Calculated properties

| compound | space group | case | functional | remark | result |
|---|---|---|---|---|---|
| AgBiF₄ | P4/mmm | conduction-band electrons | r2SCAN + spin-orbit coupling | - | thermopower S with 1e+18 carriers/cm³ at 300 K -423 μV K⁻¹; thermopower S with 1e+19 carriers/cm³ at 300 K -231 μV K⁻¹; thermopower S with 1e+20 carriers/cm³ at 300 K -79 μV K⁻¹ |
| IrSbSe₄ | C2/m | conduction-band electrons | r2SCAN + spin-orbit coupling | The undoped crystal's own electrons and holes change the coefficient by 10 μV/K or more up to 10¹⁸ per cm³ at 600 K and up to 10¹⁹ at 900 K, and the second set's often at heavier doping and lower temperature too. Those values, of which some even have their sign reversed, hang on the gap, and on giving electrons and holes the same relaxation time. r2SCAN usually makes a gap too narrow. HSE06 gives these bands a gap of 0.95 eV | thermopower S with 1e+18 carriers/cm³ at 300 K -565 μV K⁻¹; thermopower S with 1e+19 carriers/cm³ at 300 K -373 μV K⁻¹; thermopower S with 1e+20 carriers/cm³ at 300 K -213 μV K⁻¹; thermopower S with 1e+21 carriers/cm³ at 300 K -88 μV K⁻¹ |
| TiIrZnAl | F4̄3m | hole transport | r2SCAN + spin-orbit coupling | The undoped crystal's own electrons and holes change the coefficient by 10 μV/K or more up to 10¹⁹ per cm³ at 600 K and up to 10²⁰ at 900 K, and the second set's often at heavier doping and lower temperature too. Those values hang on the gap, and on giving electrons and holes the same relaxation time. HSE06 gives these bands a gap of 0.71 eV | thermopower S with 1e+18 carriers/cm³ at 300 K 592 μV K⁻¹; thermopower S with 1e+19 carriers/cm³ at 300 K 398 μV K⁻¹; thermopower S with 1e+20 carriers/cm³ at 300 K 213 μV K⁻¹; thermopower S with 1e+21 carriers/cm³ at 300 K 96 μV K⁻¹ |
| chalcopyrite ZnGeAs2 | I-42d | holes | HSE06 + spin-orbit coupling | - | thermopower S with 1e+18 carriers/cm³ at 300 K 392 μV K⁻¹; thermopower S with 1e+19 carriers/cm³ at 300 K 218 μV K⁻¹; thermopower S with 1e+20 carriers/cm³ at 300 K 93 μV K⁻¹; thermopower S with 1e+21 carriers/cm³ at 300 K 36 μV K⁻¹ |
| cubic perovskite potassium magnesium hydride | - | conduction-band electrons | HSE06 + spin-orbit coupling | - | thermopower S with 1e+18 carriers/cm³ at 300 K -359 μV K⁻¹; thermopower S with 1e+19 carriers/cm³ at 300 K -174 μV K⁻¹; thermopower S with 1e+20 carriers/cm³ at 300 K -50 μV K⁻¹ |
| Ag₂Mg₂TeO₆ | C2/m | hole transport | r2SCAN + spin-orbit coupling | - | thermopower S with 1e+18 carriers/cm³ at 300 K 606 μV K⁻¹; thermopower S with 1e+19 carriers/cm³ at 300 K 408 μV K⁻¹; thermopower S with 1e+20 carriers/cm³ at 300 K 216 μV K⁻¹; thermopower S with 1e+21 carriers/cm³ at 300 K 67 μV K⁻¹ |
| Cd₂Ru(CN)₆ (cadmium hexacyanoruthenate(II)) | P3̄1m | conduction-band electrons | HSE06 + spin-orbit coupling | - | thermopower S with 1e+18 carriers/cm³ at 300 K -464 μV K⁻¹; thermopower S with 1e+19 carriers/cm³ at 300 K -270 μV K⁻¹; thermopower S with 1e+20 carriers/cm³ at 300 K -105 μV K⁻¹; thermopower S with 1e+21 carriers/cm³ at 300 K -65 μV K⁻¹ |
| LaYO₂(O₂) | Cm | hole transport | HSE06 + spin-orbit coupling | - | thermopower S with 1e+18 carriers/cm³ at 300 K 716 μV K⁻¹; thermopower S with 1e+19 carriers/cm³ at 300 K 518 μV K⁻¹; thermopower S with 1e+20 carriers/cm³ at 300 K 324 μV K⁻¹; thermopower S with 1e+21 carriers/cm³ at 300 K 151 μV K⁻¹ |
| MgScO(BO3) | Pnma | electrons | r2SCAN + spin-orbit coupling | - | thermopower S with 1e+18 carriers/cm³ at 300 K -652 μV K⁻¹; thermopower S with 1e+19 carriers/cm³ at 300 K -454 μV K⁻¹; thermopower S with 1e+20 carriers/cm³ at 300 K -258 μV K⁻¹; thermopower S with 1e+21 carriers/cm³ at 300 K -76 μV K⁻¹ |
| berlinite (AlPO4) | P3121 | electrons | r2SCAN + spin-orbit coupling | - | thermopower S with 1e+18 carriers/cm³ at 300 K -406 μV K⁻¹; thermopower S with 1e+19 carriers/cm³ at 300 K -215 μV K⁻¹; thermopower S with 1e+20 carriers/cm³ at 300 K -70 μV K⁻¹ |
| MgS2O7 | P-1 | holes | r2SCAN + spin-orbit coupling | The holes are so heavy that they may hop rather than move in bands, which the calculation assumes | thermopower S with 1e+18 carriers/cm³ at 300 K 750 μV K⁻¹; thermopower S with 1e+19 carriers/cm³ at 300 K 551 μV K⁻¹; thermopower S with 1e+20 carriers/cm³ at 300 K 352 μV K⁻¹; thermopower S with 1e+21 carriers/cm³ at 300 K 147 μV K⁻¹ |
| Sn₂TeS₆ | P3̄1m | hole transport | r2SCAN + spin-orbit coupling | The undoped crystal's own electrons and holes change the coefficient by 10 μV/K or more up to 10¹⁸ per cm³ at 900 K, and the second set's often at heavier doping and lower temperature too. Those values hang on the gap, and on giving electrons and holes the same relaxation time. r2SCAN usually makes a gap too narrow. HSE06 gives these bands a gap of 1.36 eV | thermopower S with 1e+18 carriers/cm³ at 300 K 542 μV K⁻¹; thermopower S with 1e+19 carriers/cm³ at 300 K 344 μV K⁻¹; thermopower S with 1e+20 carriers/cm³ at 300 K 157 μV K⁻¹; thermopower S with 1e+21 carriers/cm³ at 300 K 47 μV K⁻¹ |